Task: estimate the r²SCAN result for tetragonal Co3Pd4 (I4/mmm) (remark: the magnetic order is undecided).
Answer: magnetic moment 1.02 μB/atom

Task: estimate the HSE result for monoclinic Ba3Mn3O7 (Cc).
Answer: magnetic moment 0.00 μB/atom

Task: estimate the r²SCAN result for rhombohedral Zn3GeO5 (R-3m).
Answer: magnetic moment 0.00 μB/atom

Q: What does r2SCAN+rVV10 give for MgCoCuZn2As3 (P1) (remark: the magnetic order is undecided)?
A: The magnetic moment is 0.02 μB/atom.

Task: estimate the r2SCAN+rVV10 result for hexagonal Cd2Ga3P3Se2 (P63/mmc).
Answer: magnetic moment 0.00 μB/atom

Q: What does BEEF-vdW give for monoclinic MnWO4 (Cm)?
A: The magnetic moment is 0.00 μB/atom.

Q: What does GGA-PBEsol give for orthorhombic TiMoPt2 (Cmcm)?
A: The magnetic moment is 0.00 μB/atom.

Task: estimate the B3LYP result for Tb2Ti2O7 (C2/m) (remark: 4f moments left out).
Answer: magnetic moment 0.00 μB/atom

Q: What does r²SCAN give for monoclinic Ca3LaMnBi5 (P21/m)?
A: The magnetic moment is 0.00 μB/atom.

Q: What does r2SCAN+rVV10 give for trigonal Cr4Zr3Se12 (P-3m1) (remark: the magnetic order is undecided)?
A: The magnetic moment is 0.63 μB/atom.

Q: What does r²SCAN give for orthorhombic RbPO3 (Cmcm)?
A: The magnetic moment is 0.00 μB/atom.

Task: estimate the r²SCAN result for tetragonal Ca2CoH4 (I4/mmm).
Answer: magnetic moment 0.00 μB/atom